According to r2SCAN with spin–orbit coupling, LaAsS3 (Pna21) has a valence-band spin splitting of 0.00 meV, a valence-band spin-splitting coefficient α of 0.12 eV Å and an energy separation of the spin-split conduction bands of 14 meV. At the r2SCAN+U level, NpF4 (C2/c) shows a mean atoms-in-molecules (AIM) basin volume for Np of 15.3 Å³ and a mean atoms-in-molecules (AIM) basin volume for F of 14.5 Å³. At the DFT-HSE06 level, TiMnBi$_2$O$_6$ (Pm, #6) shows a computed E$_g$ of 2.48 eV. At the DFT-r2SCAN level, Ga$_3$Ir$_5$ (Cmmm, #65) shows an Ir 5d orbital occupancy per atom of 8.0, an Ir 5d-band center vs. E$_F$ (occupied states) of -2.90 eV, a Ga 4s orbital occupancy per atom of 1.1, a Ga 4s-band center vs. E$_F$ (occupied states) of -7.84 eV, a Ga 4p orbital occupancy per atom of 2.2 and a Ga 4p-band center vs. E$_F$ (occupied states) of -4.72 eV.